Simulation summary

orthorhombic Ba5(BO3)3Br (C2221) was studied in DFT-r2SCAN, where its calculated lowest direct bandgap equals 4.47 eV.
Within DFT-PBE, Cs2SiTe3 (C2/m) is found to have a calculated lowest direct bandgap of 1.19 eV.
rhombohedral CsFe(CO3)2 (R-3) was studied in r2SCANh, where its calculated lowest direct bandgap equals 3.12 eV and its density ρ equals 3.67 g/cm³.
monoclinic Mn2Mo2O7F2 (P2/m) was studied in r2SCAN+U, where its calculated lowest direct bandgap equals 1.22 eV.
Within r2SCAN+U, Li3NiCoMnO6 (C2) is found to have a calculated lowest direct bandgap of 2.30 eV.
Within HSEsol, cubic La3SbSe3 (P213) is found to have a calculated lowest direct bandgap of 1.20 eV, a bandgap calculated with spin–orbit coupling (SOC) of 1.18 eV, a density ρ of 6.74 g/cm³ and an energy relative to competing phases of 7 meV/atom.
Within DFT-HSE06, orthorhombic LiInGeO4 (Imma) is found to have a calculated lowest direct bandgap of 4.13 eV.
Within DFT-HSE06, monoclinic La2NiH6 (P21/m) is found to have a calculated lowest direct bandgap of 1.49 eV.
Within r2SCANh, Ba2HgWO6 (Fm-3m) is found to have a calculated lowest direct bandgap of 4.17 eV, a density ρ of 8.35 g/cm³ and an energy relative to competing phases of 47 meV/atom.
trigonal Cs2TiI6 (P-3m1) was studied in DFT-HSE06, where its calculated lowest direct bandgap equals 1.75 eV.
LiCrTcO4 (Cmc21) was studied in r2SCAN+U, where its calculated lowest direct bandgap equals 1.62 eV.
monoclinic Ag2VO4 (C2/m) was studied in r2SCAN+U, where its calculated lowest direct bandgap equals 0.34 eV.
Within DFT-HSE06, monoclinic LaSiP3 (P21) is found to have a calculated lowest direct bandgap of 1.15 eV.
Within r2SCAN+U, monoclinic CsRbFe2O4 (P21) is found to have a calculated lowest direct bandgap of 3.67 eV.
tetragonal LiCuO2 (I41/a) was studied in HSEsol, where its calculated lowest direct bandgap equals 2.55 eV, its density ρ equals 4.79 g/cm³ and its energy relative to competing phases equals 72 meV/atom.
Na2LiBe3As3 (P-6m2) was studied in DFT-HSE06, where its calculated lowest direct bandgap equals 1.42 eV.
monoclinic Li2HfO3 (C2/c) was studied in DFT-HSE06, where its calculated lowest direct bandgap equals 6.10 eV.
Within HSEsol, Mg4CdS5 (I4/mmm) is found to have a calculated lowest direct bandgap of 3.10 eV, a density ρ of 3.45 g/cm³ and an energy relative to competing phases of 34 meV/atom.
Within DFT-HSE06, tetragonal PrAgS2 (P-421m) (remark: 4f levels left out) is found to have a calculated lowest direct bandgap of 2.15 eV.
Within DFT-HSE06, γ-AlO(OH) (Cmc21) is found to have a calculated lowest direct bandgap of 7.34 eV.
Within DFT-HSE06, tetragonal LiAcZrO4 (P4/nmm) is found to have a calculated lowest direct bandgap of 4.95 eV.
monoclinic Cs2KYBr6 (C2/c) was studied in DFT-HSE06, where its calculated lowest direct bandgap equals 5.58 eV.
trigonal CsAu3S2 (P-3m1) was studied in DFT-HSE06, where its calculated lowest direct bandgap equals 2.70 eV.
orthorhombic Sr(ClO4)2 (Fddd) was studied in DFT-r2SCAN, where its calculated lowest direct bandgap equals 6.53 eV.